Ge(110), with one H on each top Ge atom, after replacing 4.4 H per nm² by Br, reaction H(surface) + HBr(g) → Br(surface) + H2(g), 1.36 nm² cell by rev-vdW-DF2//r2SCAN+rVV10 (remark: r2SCAN+rVV10 missed its lab check on metals) -> integral reaction energy at this coverage, averaged from zero coverage -0.86 eV, mean reaction energy between 2.2 nm⁻² and this coverage -0.79 eV
initially clean rutile GeO$_2$(110) with 8.4 adsorbed HBr molecules per nm², reaction HBr(g) → HBr(surface, split or whole), in-plane supercell area: 1.07 nm2 by rev-vdW-DF2//r2SCAN+rVV10 (remark: not checked against measurements; a rebuilt layer, which a real surface needn't reach; sensitive to the slab's thickness) -> integral reaction energy at this coverage, averaged from zero coverage -0.86 eV, mean reaction energy between 5.6 nm⁻² and this coverage -0.62 eV
H-terminated 4H-SiC(000$\bar{1}$) (one H per top C) with 1.0 H per nm² replaced by I, reaction H(surface) + 1/2 I2(g) → I(surface) + 1/2 H2(g), in-plane supercell area: 0.98 nm2 by rev-vdW-DF2//r2SCAN+rVV10 (remark: r2SCAN+rVV10 missed its lab check on metals; on the hexagonally stacked one of this polytype's two terraces) -> integral reaction energy at this coverage, averaged from zero coverage 0.18 eV
Br-adsorbed Nb(110) (θ = 1.1 Br/nm², initially adsorbate-free surface), reaction Br(g) → Br(surface), in-plane supercell area: 0.92 nm2 by r2SCAN+rVV10 (remark: this method missed its lab check) -> integral reaction energy at this coverage, averaged from zero coverage -4.72 eV
rearranged form of bare C54-TiSi2(001), after adsorbing 15.3 Br per nm², reaction 1/2 Br2(g) → Br(surface), 1.57 nm² cell by rev-vdW-DF2//r2SCAN+rVV10 (remark: not checked against measurements; a lower structure may exist; a rebuilt layer, which a real surface needn't reach; r2SCAN+rVV10's magnetism here may be an artefact) -> integral reaction energy at this coverage, averaged from zero coverage -1.48 eV, mean reaction energy between 11.5 nm⁻² and this coverage -0.86 eV
initially bare Mo(100), after adsorbing 5.1 H per nm², reaction H(g) → H(surface), 0.79 nm² cell by r2SCAN+rVV10 (remark: this method missed its lab check; a rebuilt layer, which a real surface needn't reach; r2SCAN+rVV10's magnetism here may be an artefact) -> integral reaction energy at this coverage, averaged from zero coverage -3.07 eV
initially bare VN(100), after replacing 3.0 N per nm² by 3 Cl each, reaction N(surface) + 3 HCl(g) → 3 Cl(surface) + NH3(g), 0.67 nm² cell by r2SCAN+rVV10 (remark: not checked against measurements; a rebuilt layer, which a real surface needn't reach; its electronic state is in doubt) -> integral reaction energy at this coverage, averaged from zero coverage -3.06 eV, mean reaction energy between 1.5 nm⁻² and this coverage -3.17 eV
(111) surface of cubic bixbyite Y$_2$O$_3$, initially clean, after substitution of 2 Br for each of 1.5 O atoms per nm², reaction O(surface) + 2 HBr(g) → 2 Br(surface) + H2O(g), in-plane supercell area: 1.94 nm2 by HSE06//r2SCAN+rVV10 (remark: not checked against measurements) -> integral reaction energy at this coverage, averaged from zero coverage -3.53 eV, mean reaction energy between 0.5 nm⁻² and this coverage -3.44 eV